Simulation summary

When monoclinic ZrMnLi$_{2}$Se$_{4}$ (space group #10) (spins antiparallel between neighbouring (010) planes) is calculated with SOGGA (remark: doubtful: it includes the strain energy of another functional's geometry), the E − E$_{FM}$ (FM-initialized reference) is -26.17 meV per Mn atom.